r2SCAN meta-GGA predicts that the (111) surface of rock-salt TiC [Fm-3m] (ending in half a plane of C over Ti) has an E_vac − E_F of 5.84 eV. In experiments on the (111) surface of TiC (Fm-3m), the work function is 4.7 eV ((111) face).

r2SCAN meta-GGA gives the (0001) surface of InLu2 [P6_3/mmc] (outermost layer half a layer of Lu, subsurface LuIn) an E_vac − E_F of 2.99 eV.

r2SCAN meta-GGA gives the (10-10) surface of DyCuSi [P63/mmc] (ending in 2 Dy over CuSi) an E_vac − E_F of 2.72 eV.

r2SCAN meta-GGA gives the (011) surface of CrMg5Rh6 [Immm] (outermost layer half a layer of Mg, subsurface Rh, Mg and Rh) an E_vac − E_F of 3.72 eV.

r2SCAN meta-GGA gives the (001) surface of B4C3Ni4Y3 [I4/mmm] (outermost layer YC, subsurface B, 2 Ni, B, YC and B) an E_vac − E_F of 2.89 eV.

r2SCAN meta-GGA gives the (001) surface of Ag3AuY4 [P4/mmm] (outermost layer Ag, subsurface Y, Ag, Y and Ag) an E_vac − E_F of 4.00 eV.

r2SCAN meta-GGA gives the (100) surface of BY [Pnma] (outermost layer Y, subsurface Y and 2 B) an E_vac − E_F of 2.80 eV.

r2SCAN meta-GGA predicts that the (110) surface of Al8Cu4Er [I4/mmm] (outermost layer half a layer of ErCu2, subsurface 2 Al) has an E_vac − E_F of 3.66 eV.